Simulation summary

HSE06 run on Ti3VRh4 [I4/mmm] (remark: doubtful: it includes the strain energy of another functional's geometry) finished: energy of formation = -0.86 eV/atom
r2SCAN run on BaBiPO6 [#149] finished: energy of formation = -1.96 eV/atom